Crystal	Space group	System	Functional	Remark	Result
TiSn9O20	C2/m, #12	Cl_O, Wyckoff 4i, x = 0.06, y = 0, z = 0.25, growth conditions giving the defect its lowest formation energy	r²SCAN with HSE06 band edges	further charges may be stable	charge-state +1 formation energy (EF at the VB maximum) -0.66 eV
MnCo3B4	Pm, #6	-	r²SCAN + spin-orbit coupling	-	MCA constant 0.066 MJ/m³; magnetic anisotropy energy (MAE) 0.026 meV per magnetic atom; anisotropy field Ba 0.39 T; magnetic hardness parameter √(K/(μ₀M_s²)) 0.68; upper bound on (BH)_max 36 kJ/m³
Ti2MnIr2AuGa2	Pmm2, #25	197Au Mössbauer spectrum	r²SCAN	-	quadrupole splitting ΔEQ of Au 1.56 mm/s; electric field gradient (EFG) Vzz at gold nuclei 14.6 ×10²¹ V/m²; EFG asymmetry parameter η at the Au site 0.22
BaCa2BiAs	P4mm	electrons	HSE06 + spin-orbit coupling	-	(S²σ/τ)_max at T = 300 K subject to abs(S) ≥ 100 μV/K 1.9 ×10¹⁰ W/(m K² s); (S²σ/τ)_max at T = 600 K subject to abs(S) ≥ 100 μV/K 11 ×10¹⁰ W/(m K² s); (S²σ/τ)_max at T = 900 K subject to abs(S) ≥ 100 μV/K 35 ×10¹⁰ W/(m K² s)